Computed values

r2SCAN predicts that Y3NiGa5 (space group No. 189) has an interband ε2 (0.5 eV) of 32, an interband ε2 (0.75 eV) of 27, an interband ε2 (1 eV) of 24, an interband ε2 (1.25 eV) of 25, an interband ε2 (1.5 eV) of 34 and an interband ε2 (2 eV) of 25.
r2SCAN gives Li4(OH)3Cl (space group No. 11) a mean electron mass of 0.62 m_e.
r²SCAN+rVV10 shifted to the HSE06 gap gives Na3ThTi2Te6 (space group C2/m) a refractive index at 589 nm (nearly perpendicular to the ab plane) of 2.85, a refractive index at 589 nm (at 31° from a) of 2.97 and a refractive index at 589 nm (at 31° from b) of 3.32.
r²SCAN+rVV10 gives NH4CH2NS2 (space group No. 9) an energy of formation of -0.26 eV/atom.